{"formula": "MgLaAlPb2", "sg": "P3m1, #156", "xc": "HISS", "N(E) within ~0.2 eV of E_F [states/eV per atom]": 0.113}
{"formula": "In2Sb", "sg": "P63/mmc, #194", "xc": "HISS+SOC", "remark": "doubtful", "N(E) within ~0.2 eV of E_F [states/eV per atom]": 0.316}
{"formula": "B2 TiRu", "sg": "Pm-3m, #221", "xc": "PBEsol", "N(E) within ~0.2 eV of E_F [states/eV per atom]": 0.252, "average v_F [10⁵ m/s]": 7.358}
{"formula": "LiNaHgF6", "sg": "P312, #149", "xc": "r2SCAN", "N(E) within ~0.2 eV of E_F [states/eV per atom]": 0.881}
{"formula": "RhCoAl2", "sg": "Fm-3m, #225", "xc": "HSE06", "N(E) within ~0.2 eV of E_F [states/eV per atom]": 0.192, "average v_F [10⁵ m/s]": 5.891}
{"formula": "PtPdIn", "sg": "C2/m", "xc": "HSE06", "N(E) within ~0.2 eV of E_F [states/eV per atom]": 0.239, "Voigt–Reuss–Hill shear modulus [GPa]": 52.92, "Hill Young's modulus E_H [GPa]": 143.4, "ν_H": 0.355, "longitudinal sound speed in the polycrystalline material [km s⁻¹]": 4.115, "polycrystalline transverse sound velocity [km s⁻¹]": 1.951}
{"formula": "SrAuSb", "sg": "P-6m2", "case": "+0.8% uniaxial strain along [11-20]", "xc": "PBEsol", "N(E) within ~0.2 eV of E_F [states/eV per atom]": 0.196, "ΔE vs. the undeformed cell [meV per atom]": 0.489, "stress along the uniaxial loading direction (positive for tension) [GPa]": 0.805}
{"formula": "Zr4PdAg3", "sg": "P4/mmm, #123", "xc": "r2SCAN", "N(E) within ~0.2 eV of E_F [states/eV per atom]": 0.980}
{"formula": "Ag", "sg": "Fm-3m", "case": "+1% uniaxial strain along [110]", "xc": "PBEsol", "N(E) within ~0.2 eV of E_F [states/eV per atom]": 0.263, "average v_F [10⁵ m/s]": 14.18, "directionally averaged bare plasma frequency [eV]": 9.209, "direction-averaged resistivity scaling figure of merit (ρ_0λ) [10⁻¹⁶ Ω m²]": 8.336, "ΔE vs. the undeformed cell [meV per atom]": 0.092, "stress along the uniaxial loading direction (positive for tension) [GPa]": 0.753, "experimental value": "unstrained Ag (Fm-3m): plasma energy 9.2 eV (optical constants)"}
{"formula": "beta-tin", "case": "uniaxially strained by +0.5% along [100]", "xc": "HSE06", "N(E) within ~0.2 eV of E_F [states/eV per atom]": 0.415, "average v_F [10⁵ m/s]": 14.36, "ΔE vs. the undeformed cell [meV per atom]": 0.177, "stress along the uniaxial loading direction (positive for tension) [GPa]": 0.386}
{"formula": "VCuPd2", "sg": "I-4m2, #119", "xc": "HSE12s", "N(E) within ~0.2 eV of E_F [states/eV per atom]": 0.332, "spin polarization around the Fermi energy [%]": 21.73, "highest spin magnetic moment among all atomic sites [μB]": 2.390}
{"formula": "NiAs-type SnCu", "xc": "LDA", "N(E) within ~0.2 eV of E_F [states/eV per atom]": 0.300, "average v_F [10⁵ m/s]": 11.52}
{"formula": "LaAgAu2", "sg": "I4/mmm", "xc": "LDA", "N(E) within ~0.2 eV of E_F [states/eV per atom]": 0.420, "average v_F [10⁵ m/s]": 6.865}
{"formula": "Hf3Ru2Co", "sg": "P4/mmm, #123", "xc": "PBEsol", "N(E) within ~0.2 eV of E_F [states/eV per atom]": 0.552, "Voigt–Reuss–Hill shear modulus [GPa]": 86.92, "Hill Young's modulus E_H [GPa]": 227.8, "C11 [GPa]": 353.4, "C12 [GPa]": 129.2, "C13 [GPa]": 124.0}
{"formula": "CaPdGe", "sg": "P63/mmc, #194", "xc": "vdW-DF-cx", "N(E) within ~0.2 eV of E_F [states/eV per atom]": 0.531}
{"formula": "Y2PdAg", "sg": "P4/mmm, #123", "case": "+1% (110) biaxial strain", "xc": "r2SCAN", "N(E) within ~0.2 eV of E_F [states/eV per atom]": 0.725, "ΔE vs. the undeformed cell [meV per atom]": 1.502, "mean biaxial stress (tension positive) [GPa]": 1.107}